## AgScF4 (space group P2_1/c), holes
r²SCAN + SOC results
Seebeck coefficient at 300 K (doping 1e+18 per cm³): 663 μV/K
Seebeck coefficient at 300 K (doping 1e+19 per cm³): 465 μV/K
Seebeck coefficient at 300 K (doping 1e+20 per cm³): 272 μV/K
Seebeck coefficient at 300 K (doping 1e+21 per cm³): 112 μV/K

## rhombohedral WS2, conduction electrons
r²SCAN + SOC results
remark: The undoped crystal's own electrons and holes change the coefficient by 10 μV/K or more up to 10¹⁸ per cm³ at 900 K, and the second set's often at heavier doping and lower temperature too. Those values hang on the gap, and on giving electrons and holes the same relaxation time. r2SCAN usually makes a gap too narrow. HSE06 gives these bands a gap of 1.45 eV
Seebeck coefficient at 300 K (doping 1e+18 per cm³): -515 μV/K
Seebeck coefficient at 300 K (doping 1e+19 per cm³): -320 μV/K
Seebeck coefficient at 300 K (doping 1e+20 per cm³): -146 μV/K
Seebeck coefficient at 300 K (doping 1e+21 per cm³): -73 μV/K

## YAgSn (space group P6_3mc), holes
r²SCAN + SOC results
remark: The undoped crystal's own electrons and holes change the coefficient by 10 μV/K or more up to 10²⁰ per cm³ at 300 K, up to 10²⁰ at 600 K and up to 10²¹ at 900 K, and the second set's often at heavier doping and lower temperature too. Those values, of which some even have their sign reversed, hang on the overlap, and on giving electrons and holes the same relaxation time. r2SCAN can close a real gap. HSE06 gives these bands no gap
Seebeck coefficient at 300 K (doping 1e+18 per cm³): -15 μV/K
Seebeck coefficient at 300 K (doping 1e+19 per cm³): -15 μV/K
Seebeck coefficient at 300 K (doping 1e+20 per cm³): -15 μV/K
Seebeck coefficient at 300 K (doping 1e+21 per cm³): 13 μV/K

## LiAgV2O4F4 (space group P2/c), holes
HSE06 + SOC results
remark: The holes are so heavy that they may hop rather than move in bands, which the calculation assumes
Seebeck coefficient at 300 K (doping 1e+18 per cm³): 813 μV/K
Seebeck coefficient at 300 K (doping 1e+19 per cm³): 615 μV/K
Seebeck coefficient at 300 K (doping 1e+20 per cm³): 416 μV/K
Seebeck coefficient at 300 K (doping 1e+21 per cm³): 217 μV/K